First-principles data

AlN, vacancy–Ga complex (VN–GaAl), charge 0, spin 1/2, about C1 symmetry, nucleus: Al with 3 N at 1.89 to 1.91 Å, 2.96 Å from the atom with the most spin by HSE06 (remark: rough, as it's sensitive to the k-mesh; the isotropic part lacks core polarization) -> smallest-magnitude principal component of A(²⁷Al) -21.1 MHz, intermediate-magnitude principal component of A(²⁷Al) -31.3 MHz, principal ²⁷Al hyperfine coupling of largest magnitude -32.8 MHz